First-principles data

With PET-MAD-S 1.6 (machine-learned potential), we obtain for BaAlTe2F (P4/mmm) (on the lattice of BaScTe2F) a single-crystal elastic constant C44 of 29.21 GPa, a VRH Poisson's ratio of 0.196, a speed of sound (longitudinal, polycrystalline) of 3.663 km/s, a shear sound speed (polycrystalline) of 2.253 km/s and an elastic Debye temperature θ_D of 242.0 K.
Calculations on TeAsCl (P3m1) with MACE-MPA-0+D3(BJ) (machine-learned potential) yield a single-crystal elastic constant C44 of 7.13 GPa and a VRH Poisson's ratio of 0.284.